Task: estimate the rev-vdW-DF2 result for the band of the bend of OH bonded to Si (mixed with the Si-O stretch of OH bonded to Si; motion of the slab's own bonds; the lower in wavenumber of 2 such; one mode per cell) at the reacting site before the step O-SiHCl2* + H2O → O-SiHCl(OH)* + HCl (earlier: SiHCl3 binds at O-H and loses Cl as HCl) on amorphous SiO2 with 4.1 OH per nm² (1.5 nm² cell) (remark: such values missed their lab check in r2SCAN+rVV10; one small patch, and a learned potential made the glass).
Answer: harmonic vibrational wavenumber ν̃ 1042 cm^-1